Calculated properties

| Formula | Space group | System | Method | Remark | Result |
|---|---|---|---|---|---|
| β-Si3N4 | P63/m | S on N's site, charge -3, C1 but nearly Cs symmetry | PBEsol at r2SCAN's lattice | - | mean S–Si distance (defect S to 2 Si neighbours) 2.258 Å |
| clean Al(111) single-crystal surface | - | ordered monolayer of the phosphonic acid C12H27O3P (R-PO(OH)2 → RPO3* + H2, R = dodecyl), 1-molecule cell, 4.84 molecules/nm² | optB88-vdW on rev-vdW-DF2 geometries | this kind of calculation missed its lab check; such changes were mostly too negative; noisy by about 0.05 eV; a thicker slab binds a little more weakly; the molecules pull a cation off the surface, and may etch it | work function shift ΔΦ on coating -1.75 eV |